{"formula": "2H-WS2", "case": "germanium replacing tungsten", "xc": "HSE06", "minimum Ge–S interatomic distance in charge state 0 [Å]": 2.40, "Ge displacement from the ideal lattice site, charge state 0 [Å]": 0.03, "minimum Ge–S interatomic distance in charge state -1 [Å]": 2.38, "Ge displacement from the ideal lattice site, charge state -1 [Å]": 0.08, "minimum Ge–S interatomic distance in charge state -2 [Å]": 2.38, "Ge displacement from the ideal lattice site, charge state -2 [Å]": 0.04}
{"formula": "Ge on Mo's site in free-standing monolayer 2H-MoS2", "xc": "HSE06", "remark": "such sites, shapes and spins missed their lab check", "dNN(Ge–S), q = +1 [Å]": 2.41, "Bader charge on Ge (q = +1) [e]": 1.39, "dNN(Ge–S), q = 0 [Å]": 2.38, "Bader charge on Ge (q = 0) [e]": 1.39, "μ_spin, net, at charge -1 [μ_B]": 1, "dNN(Ge–S), q = -1 [Å]": 2.36}